| Formula | Theory | Remark | Energy change on exchange with a top-layer atom [eV] |
|---|---|---|---|
| a single Sb adatom on Cu(100) | r2SCAN+rVV10 | - | 0.742 |
| single W adatom on Ta(110) covered by one pseudomorphic Ti layer | GGA-PBEsol | the program warned about an electronic state; the added element's arrangement is assumed | -1.489 |
| single Mo adatom on the Ru_0.75Au_0.25 top layer of Ru(0001) | r2SCAN+rVV10 | the program warned about an electronic state; the slab's magnetism may be an artefact; the added element's arrangement is assumed | -0.942 |
| single Cu adatom on the Mo_0.75Co_0.25 top layer of Mo(110) | GGA-PBEsol | the added element's arrangement is assumed | 0.524 |
| molybdenum adatom on tungsten (100) | r2SCAN+rVV10 | the slab's magnetism may be an artefact | 0.317 |